[r2SCAN] low-density amorphous InGaZnO4 (4.75 g/cm³), O atom (bonded to 1 Ga and 2 Zn; 2.81 Å from the defect) at an O vacancy (charge 0; the missing O was bonded to 2 Ga and 1 Zn; nearest metals Ga at 2.1 Å, Ga at 2.4 Å, Zn at 2.6 Å, In at 3.6 Å and In at 3.6 Å) (remark: not checked against measurements; a learned potential made the glass; with the core hole its sign may differ): O 1s binding energy shift in the initial-state approximation, relative to the O mean in the pristine film = -0.22 eV, ΔE_B(O 1s, initial state) with respect to the same site in the defect-free cell = 0.03 eV